Computed values

When an ordered monolayer of the thiol C10H5F17S (R-SH → RS* + H*, R = 1H,1H,2H,2H-perfluorodecyl, H* on a surface anion) on uncoated GaN(10-10) substrate (3.04 molecules per nm², 1 per cell) is calculated with rev-vdW-DF2 (remark: not checked against measurements), the SAM formation energy per molecule vs the unfunctionalized surface and gas-phase precursor (negative if exothermic) is -3.38 eV and the ΔE_rxn per unit area (vs uncoated surface + gas, negative if exothermic) is -10.3 eV/nm². We ran r2SCAN on HSE06 geometries on a Rh_Hf center in m-hafnium(IV) oxide (charge +1, spin 1, about C1 symmetry, nucleus: Hf with 7 O at 2.02 to 2.30 Å, 3.45 Å from the atom with the most spin) (remark: hardly checked against measurements for such a metal; the isotropic part lacks core polarization) and found that its ¹⁷⁷Hf isotropic hyperfine parameter a_iso is 4.72 MHz and its ¹⁷⁷Hf dipolar HFC A_dip (A∥ = A_iso + 2A_dip) is 0.68 MHz. We ran r2SCAN molecular dynamics on the recoil ejection of AlF from the surface of bare α-Al2O3(0001) treated so that O is replaced by 2 F (7.3 per nm²) (kick along the outward normal to the group AlF as a whole with ligands that it shared with its neighbours, which has 2 Al-O, 3 Al-F and 1 F-Al bonds to the surface and whose Al lies 1.30 Å below the highest atom, 1.37 nm² cell at 0 K) (remark: not checked against measurements; may be off, as the trajectory didn't conserve energy well; it passes close to another atom; a weaker kick sends it skimming sideways, and might free it in the end; the threshold for a recoil of one of its atoms alone could be quite different) and found that its critical recoil energy for the Al to be ejected as AlF3 is 8.82 eV. When the band of the antisymmetric C-H stretch of CH3 bonded to C (4 modes per cell) at the reacting site after the step Ru(dmbd)(CO)3 → Ru(dmbd)(CO)2* + CO* (dmbd = 2,3-dimethylbutadiene) on clean Al(111) surface (1.1 nm² cell) is calculated with r2SCAN+rVV10 (remark: the product may have lower forms), the average length of the stretching bonds is 1.093 Å and the longitudinal Cartesian force constant between the bonded atoms is 29.8 eV/Å². When aqueous Al-As scission with HBr as the etching species (AlCl2(H2O)-AsH2 cluster for AlAs) (3 further explicit waters, etchant at 1 mol/L, its parts already together, direct path with no adduct) is calculated with LC-ωPBE-D3(BJ)/SMD//B3LYP-D4 (remark: this method missed its lab check; includes the metal's uptake of water; the metal may hold too few waters), the Gibbs free energy of the reactant complex relative to the separated reactants at 25 °C is 4.3 kJ/mol, the G_rel of the first TS (H transfer) at 25 °C, referenced to the free reactants is 15.3 kJ/mol, the relative Gibbs free energy of the intermediate at 25 °C (bond not yet cleaved, nothing new on the metal centre apart from water, separated reactants = 0) is -85.5 kJ/mol, the free energy of the second transition state with respect to the isolated reactants, Al–Br bond making and Al–As bond breaking, 25 °C is -37.5 kJ/mol and the relative free energy of the product complex (PC) at 25 °C, with the sum of the isolated reactants set to zero is -76.2 kJ/mol. When Mg-doped rocksalt ZnS with 16.7% of the cation sites substituted (stress-free, one quasi-random Zn40Mg8S48 cell) is calculated with r2SCAN+rVV10, the volume per cation is 32.71 Å3. We ran PBE0-D3(BJ)//ωB97X-D3(BJ) on an intermediate in the gas-phase ligand-exchange reaction RhCl(PF3)2 + Al(C2H5)3 → Rh(C2H5)(PF3)2 + Al(C2H5)2Cl (singlet, with both the old and the new bonds) (remark: not checked against measurements) and found that its enthalpy minus the summed enthalpies of the isolated reactants, all at 298 K is -174.4 kJ/mol. When the reaction O-SbCl2* + Se(SiMe3)2 → O-SbCl(Se(SiMe3))* + SiMe3Cl (ligand swap with a co-reactant; following O-H* + SbCl3 → O-SbCl2* + HCl; the grafted Sb is bonded to one O of the surface) on α-cristobalite SiO2(101) with 4.9 single silanols per nm² (1.63 nm² cell) is calculated with r2SCAN+rVV10 (remark: not checked against measurements), the pre-reaction adsorption energy, negative when bound is -1.03 eV, the reaction energy after desorption of the gaseous product, relative to the separated reactants is -0.68 eV, the reaction energy excluding product desorption (separated reactants to adsorbed products) is -0.84 eV and the ΔE_des of the gaseous product is 0.17 eV. When an unsupported ultrathin film of rutile-phase SnO2 (P42/mnm) consisting of 4 cation planes parallel to (110) (2×1 cell, with 1 × (3 O replaced by 2 N) on each face per 43 Å² cell) is calculated with one-shot HSE06 on r2SCAN+rVV10 orbitals and geometries (remark: not checked against measurements), the E_surf (mean of both faces, relative to the crystal and free NH3 and H2O at 0 K) is 2.40 J/m2, the energy relative to bulk rutile (P42/mnm) and free NH3 and H2O at 0 K is 805.7 meV per cation, the formation energy from the clean slab per 2 N substituted for 3 O (NH3 consumed, H2O released, negative if exothermic) is 3.185 eV and the ionisation energy minus that of the adsorbate-free film (taken from the bulk valence band edge, mean of both sides) is -0.54 eV. When Sr on Zr's site next to a vacancy of O in monoclinic ZrO2 [P21/c] (in its lowest form at each charge) is calculated with HSE06 (remark: not checked against measurements), the relaxation volume for q = -1, E_F at the VBM is 7.8 Å3 and the relaxation volume in charge state -1 with the Fermi level at the conduction band minimum is 8.3 Å3. When gaseous Mo(C4H6)(CO)3 (name: (butadiene)tricarbonylmolybdenum) is calculated with binary-encounter-Bethe (BEB) theory on G0W0 levels//ωB97X-D3(BJ) (remark: not checked against measurements), the total cross section for ionization by electron impact at 8 eV is 0.150 Å², the total cross section for ionization by electron impact at 10 eV is 1.26 Å², the total cross section for ionization by electron impact at 12 eV is 2.55 Å², the total cross section for ionization by electron impact at 15 eV is 4.76 Å², the total cross section for ionization by electron impact at 20 eV is 10.0 Å² and the total cross section for ionization by electron impact at 30 eV is 17.8 Å². When the aqueous [CeO(C2H5NO2)(H2O)5]²⁺ ion (pentagonal bipyramidal, singlet, ligand bound by 1 carboxyl O, protonated at amine N; ligand, in any protonation state: glycinate) is calculated with ωB97M-V/SMD//B3LYP-D4 with no outer waters, the intrinsic atomic orbital partial charge on cerium is 1.31 e, the IAO partial charge summed over the glycinate ligand is 0.37 e, the ⟨q_IAO⟩ of the H₂O ligands is 0.16 e, the oxo oxygen partial charge from intrinsic atomic orbital analysis is -0.48 e and the most positive H atomic charge (IAO) is 0.432 e. We ran B3LYP-D4/C-PCM with no outer waters on [Mg(C6H5O7)(OH)(H2O)2]²⁻ dissolved in water (octahedral, singlet, ligand bound by 1 alcohol OH and 2 carboxyl O, protonated at coordinated alcohol O; ligand, in any protonation state: citrate) and found that its harmonic frequency of the highest-energy normal mode is 3841 1/cm. When NH2* + O* -> NH* + OH* on Mo/Si-terminated tetragonal MoSi2 (110) is calculated with harmonic transition-state theory on r2SCAN+rVV10//rev-vdW-DF2 (remark: the same calculation in rev-vdW-DF2 missed its lab check on barriers), the log10 of the forward rate constant in s⁻¹ at 200 °C, per site at unit coverages is 2.6, the log10 of the forward rate constant in s⁻¹ at 300 °C, per site at unit coverages is 4.4, the log10 of the forward rate constant in s⁻¹ at 400 °C, per site at unit coverages is 5.7 and the common logarithm of the rate constant of the back reaction in s⁻¹ per site, at 300 °C and unit coverages is 4.6. We ran harmonic transition-state theory on RPBE//rev-vdW-DF2 on the reaction Rh(acac)(CO)2* + O* → Rh(CO)2* + CH3C(O)2CHC(CH3)O* on Rh(211) precovered with 7.9 O per nm² (1.78 nm² cell, acac: acetylacetonate) (remark: the surface itself rearranges; the layer rearranges into a higher form than its reference, and a lower one may exist; the barrier may be too low, as DFT didn't follow the whole path; DFT didn't follow the whole path; may be too fast, as any rise to the separated fragments isn't counted) and found that its log10 of the forward rate constant in s⁻¹ at 200 °C, per site at unit coverages is -10.6, its log10 of the forward rate constant in s⁻¹ at 300 °C, per site at unit coverages is -6.7 and its log10 of the forward rate constant in s⁻¹ at 400 °C, per site at unit coverages is -4.0. We ran r2SCAN+rVV10 with HSE06 band edges on an Al_i center in cadmium(II) telluride (CdTe) (in the growth that favours it most, with chemical potentials relative to the elements of 0 eV for Al) (remark: a lower state may be missing; the guest may have taken a host atom's site; not checked against measurements) and found that its formation energy E_f of the defect with charge +2 for a Fermi level at the top of the valence band is 0.13 eV, its formation energy E_f of the defect with charge +1 for a Fermi level at the top of the valence band is 0.93 eV and its defect formation energy E^f for a mid-gap Fermi level is 1.71 eV. When a surface Si atom (bonded to Si and 2 Ge, and to Cl of the adsorbate; 0.5 Å below the adsorbate-free surface's top heavy atom) beside reacted Si2Cl6 (split into Cl5Si2 (on Ge) and Cl (on Si)) on bare Si0.5Ge0.5(100), with buckled dimers (p(2×2)) (coverage 0.82 per nm²) is calculated with HSE06 ΔSCF on r2SCAN+rVV10 geometries (remark: its lab check passed, but had no case like this; one random arrangement of the alloy; other products may be lower), the E_B(Si 2p3/2) (adsorbate-free surface E_vac = 0, calibrated to one experimental line) is 105.11 eV and the Si 2p3/2 relative binding energy (substrate line set to zero) is 0.88 eV. We ran LAK on r2SCAN geometries on the O atom (of those within 4 Å) whose 1s level changes most at an O vacancy holding one H (charge +1) in a-In-Zn-O (cation ratio In:Zn = 1:1) (remark: such values missed their lab check; a learned potential made the glass; some sites aren't minima in HSE06; some sites include a lasting rearrangement of the glass) and found that its mean absolute nuclear quadrupole coupling constant C_Q of oxygen-17 across 21 sites is 2.78 MHz, its minimum magnitude of the ¹⁷O quadrupolar coupling constant C_Q over 21 sites is 1.51 MHz, its ¹⁷O NMR quadrupolar coupling magnitude abs(C_Q), highest of 21 sites is 4.88 MHz, its ¹⁷O C_Q magnitude std. dev. (1σ, 21 sites) is 0.91 MHz, its average magnitude of C_Q = e²qQ/h for ¹⁷O over the 7 sites with a bonding environment of 2 In and 2 Zn is 2.71 MHz and its average magnitude of C_Q = e²qQ/h for ¹⁷O over the 7 sites with a bonding environment of 3 In and 1 Zn is 2.42 MHz. When an N vacancy with added F near the interface of Si2N2O on Si(001) (0.2 Å into the Si from interface 1) is calculated with HSE06 (remark: one site in one model; the defect moves or rebonds away from this site; not checked against measurements), the passivation reaction energy ΔE_r (products minus reactants, F2 molecules as the atom reservoir, E_F at mid-gap of Si) is -4.24 eV and the ΔE_rxn for passivation (HF in, 1/2 H2 out, E_F at Si midgap, neg. = exothermic) is -1.33 eV. We ran ωB97M-V//ωB97X-D3(BJ) on WF4I2 + HI → WF3I3 + HF (gas-phase protonolysis) (remark: this method missed its lab check on activation energies) and found that its enthalpic barrier at 298 K from infinitely separated reactants along the singlet reaction path is 114.3 kJ/mol. We ran r²SCAN on O at an interstitial site in amorphous In-Ga-Zn oxide (In:Ga:Zn = 2:3:1 at. ratio) (at a site where it rests at charge 0 as a peroxide ion, with O bonded to Ga at 1.90 Å, In at 2.16 Å, and O bonded to Ga at 1.94 Å, Zn at 2.18 Å, Fermi level at the conduction band minimum, against ½O2) (remark: a learned potential made the glass; not checked against measurements, and a related check on crystals missed; one site in one model) and found that its energy of formation for charge state 0 is 0.70 eV. When an excess carbon atom in a-Ir45Ta55 (mean over cells, without zero-point energy) is calculated with RPBE on rescaled r2SCAN geometries (remark: not checked against measurements; a learned potential made the glass), the E_sol per atom at the most stable site, diamond reference is -1.36 eV. When a surface O atom (bonded to H and Si, and to Ga of the adsorbate; 0.1 Å below the adsorbate-free surface's top heavy atom) beside the adsorbed product of the step O-H* + GaMe3 → O-GaMe2* + CH4 on Si(100)-(2×1), with one OH and one H on each dimer, and every OH on the same side of the row (coverage 0.85 per nm²) is calculated with r2SCAN+rVV10 (remark: the surface is metastable, as it has a lower form; the product may have lower forms), the bond length d(O-H) is 0.96 Å, the bond length d(O-Si) is 1.71 Å and the O–Ga(ads) bond length is 2.25 Å. We ran r2SCAN molecular dynamics on a recoiling O atom in indium gallium zinc oxide (InGaZnO4) (layered, Ga/Zn-ordered structure, axes b < a < c, bonded to 1 Ga and 3 In, 182-atom cell at 0 K, kicked about 3° off [010], 43° from pointing at a bonded neighbour, on a line that passes 0.2 Å from the O atom 3.3 Å ahead, one trajectory after a recoil of 15.7 eV) (remark: may be off, as a trajectory didn't conserve energy well) and found that its primary knock-on atom (PKA) kinetic energy E_k at a simulation time of 312.19 fs is 0.12 eV.